At the r2SCAN+SOC level, Zn substituting for Cd (6-fold site) in Au3Cd5 [C2/c] (1 in 20) (remark: doubtful: it includes the strain energy of another functional's geometry) shows a substitutional energy of -0.1 eV.
At the HSE06 level, the (100) face of orthorhombic FeO$_4$S [Pmn2$_1$] (t$_{film}$ = 5.9 Å) (remark: not the ground state) shows a valence band maximum below the vacuum level of 7.1 eV.
According to r²SCAN, cadmium on the hafnium site (CdHf) in tetragonal HfNi$_2$Si$_2$ [I4/mmm] (site fraction 1/5) has a density of states N(E) averaged over approximately E$_F$ ± 0.4 eV of 0.494 states/eV per atom.
According to HISS, the (100) face of orthorhombic AgF$_3$K [Pnma] (t$_{film}$ = 12.3 Å) (remark: doubtful: it includes the strain energy of another functional's geometry) has an E$_{surf}$ of 0.1 J m-2.
According to HLE17, the (100) face of orthorhombic Al$_2$As$_3$Ga [Cmc2$_1$] (t$_{film}$ = 12.0 Å) has a valence band maximum below the vacuum level of 6.5 eV.
At the r²SCAN level, the neutral selenium vacancy (VSe) in hexagonal In$_2$Se [P6$_3$/mmc] (24-atom supercell) shows an avg. 1NN radial relaxation around the defect (+ outward, − inward) of -0.399 Å and a maximum atomic displacement in the host lattice of 0.405 Å.
At the PBEsol level, tetragonal Al$_3$Mn [I4/mmm] (remark: doubtful: the average over energy may be far from the value at the Fermi level itself, and can even change the other way) shows a density of states N(E) averaged over approximately E$_F$ ± 0.4 eV of 0.421 states/eV per atom and a spin polarisation near the Fermi level of -6.24 %.
At the PET-OMat-S (machine-learned potential) level, a neutral palladium-on-copper antisite (PdCu) in tetragonal CoCu$_2$Pd$_9$ [P4/mmm] (48-atom supercell, referenced to the pure elements) (remark: not the ground state) shows an E$_{form}$ of 0.3 eV.
According to PBEsol, the (100) face of tetragonal Ga$_4$InSb$_5$ [I$\bar{4}$] (t$_{film}$ = 9.8 Å) has an E$_{surf}$ of 0.6 J m-2.
At the r2SCAN+rVV10 level, the neutral silicon vacancy (VSi) in tetragonal CaFeRuSi$_2$ [I$\bar{4}$m2] (25-atom supercell) (remark: doubtful: the cells may be in different spin or electronic states, so their differences needn't come from the stated change) shows a density of states N(E) averaged over approximately E$_F$ ± 0.4 eV of 0.573 states/eV per atom.
At the r²SCAN level, scandium on the palladium site (ScPd) in Cu3Au-type Pd$_3$Sn (site fraction 1/24) shows an a of 4.024 Å, a doped-site bond distance d$_{avg}$, averaged over the 12 nearest neighbours of 2.861 Å and a change in cell volume per atom of 1.131 %.
At the MS1 level, monoclinic LaO$_8$ScTa$_2$ [P2] shows a heat of formation of -3.3 eV per atom.
At the revM11 level, trigonal Pb$_4$SeSn$_2$Te$_5$ [P3m1] (remark: doubtful: the cell may not be fully relaxed) shows a theoretical largest spacing between adjacent energy levels near the Fermi level of 4.529 eV and a theoretical occupied-unoccupied gap of 4.529 eV.
At the rVV10 level, the neutral astatine vacancy (VAt) in monoclinic AlAtSe [C2/m] (36-atom supercell, referenced to the pure elements) shows an E$_{form}$ of 2.1 eV.
At the PBEsol level, the (311) face of Pd (t$_{film}$ = 5.8 Å) shows an E$_{surf}$ of 2.0 J m-2. Experimentally, Pd (fcc, Fm-3m) has a mean surface energy of 2.1 J/m².
According to HSE06, monoclinic CdHgO$_2$ [C2/m] has a theoretical bandgap of 1.8 eV.
According to r2SCAN+D4, a neutral antimony-on-gallium antisite (SbGa) (site 6 of 7) in monoclinic As$_2$Ga$_7$Sb$_5$ [Cm] (42-atom supercell) (remark: doubtful) has a total spin magnetic moment of the cell of 0.110 μB and a maximum local spin moment of 0.021 μB.
At the DD-r2SCANH level, rhombohedral Br$_2$IK [R$\bar{3}$m] shows a theoretical largest spacing between adjacent energy levels near the Fermi level of 4.433 eV and a theoretical occupied-unoccupied gap of 4.433 eV.
According to HSE03, monoclinic GeSe$_{10}$Sn$_4$ [C2/m] has a theoretical bandgap of 0.9 eV.
At the r²SCAN level, tetragonal Cu$_3$Sc$_2$ [I4/mmm] shows a theoretical bandgap of 0.0 eV.
At the r²SCAN level, the (100) face of tetragonal Br$_2$HTl [I4/mcm] (t$_{film}$ = 7.3 Å) shows an EA of 3.1 eV.
According to PBEsol, monoclinic As$_3$BrHg$_2$ [C2/c] has a V/N of 25 A^3/atom.
According to PBEsol, orthorhombic MgNiPd$_3$Pt$_4$ [Fmm2] has a magnetic moment per atom of 0.1 μ_B/atom.
At the PBEsol+D3 level, the (110) face of Ga-III [I4/mmm] (t$_{film}$ = 18.0 Å) shows a work function Φ of 4.3 eV. In experiments on Ga (orthorhombic, Cmce), the work function is 4.2 eV.